| formula | system | method | remark | result |
|---|---|---|---|---|
| TiN(100) (clean surface) | Si atom (bonded to 3 H and Si, and to N of the surface) of intact adsorbed Si2H6, adsorbate coverage of 0.86 per nm² | r²SCAN+rVV10 | - | smallest bonded Si–H distance 1.53 Å; maximum bond distance r_max(Si–H) 1.67 Å; internuclear distance of the silicon-silicon bond 2.34 Å; length of the Si-N bond to the substrate 1.75 Å; vertical position with respect to the top non-H surface atom prior to adsorption 1.8 Å |
| clean Cu(111) surface | Si atom (bonded to 3 H and C, and to 2 Cu of the surface) of intact adsorbed SiH3Me, adsorbate coverage of 1.14 per nm² | r²SCAN+rVV10 | - | smallest bonded Si–H distance 1.49 Å; maximum bond distance r_max(Si–H) 1.70 Å; Si-C bond distance 1.87 Å; minimum Si–Cu bond distance to the substrate 2.36 Å; d_max(Si–Cu) to the surface 2.37 Å; vertical position with respect to the top non-H surface atom prior to adsorption 2.1 Å |
| amorphous Si3N4 with 4.3 NH2 and 4.3 NH per nm² | Si atom (bonded to 2 H and 2 Cl, and to N of the surface) of intact adsorbed SiH2Cl2, coverage 0.86 per nm² | r²SCAN+rVV10 | one small patch, and a learned potential made the glass; the surface is metastable, as it has a lower form | smallest bonded Si–H distance 1.47 Å; maximum bond distance r_max(Si–H) 1.48 Å; smallest bonded Si–Cl distance 2.09 Å; maximum bond distance r_max(Si–Cl) 2.22 Å; length of the Si-N bond to the substrate 2.06 Å; vertical position with respect to the top non-H surface atom prior to adsorption 0.1 Å |
| (2×2)-O_fcc/Ir(111) at θ_O = 0.25 | Si atom (in H4NSi3; bonded to 2 H and N, and to 2 Ir of the surface) of reacted trisilylamine (split into H4NSi3 (on Ir and O) and 5 × H (on Ir)), adsorbate coverage of 0.98 per nm² | r²SCAN+rVV10 | other products may be lower | smallest bonded Si–H distance 1.48 Å; maximum bond distance r_max(Si–H) 1.49 Å; Si-N bond distance 1.81 Å; minimum Si–Ir bond distance to the substrate 2.41 Å; d_max(Si–Ir) to the surface 2.80 Å; vertical position with respect to the top non-H surface atom prior to adsorption 1.0 Å |
| amorphous SiO2 with 4.1 OH per nm² | Si atom (in H3OSi; bonded to 2 H and O, and to O of the surface) of the adsorbed product of the step O-SiH2I* + H2O → O-SiH2(OH)* + HI (earlier: SiH2I2 binds at O-H and loses I as HI), coverage 0.69 per nm² | r²SCAN+rVV10 | one small patch, and a learned potential made the glass; the surface is metastable, as it has a lower form; the product may have lower forms | smallest bonded Si–H distance 1.47 Å; maximum bond distance r_max(Si–H) 1.48 Å; Si-O bond distance 1.64 Å; length of the Si-O bond to the substrate 1.64 Å; vertical position with respect to the top non-H surface atom prior to adsorption 0.9 Å |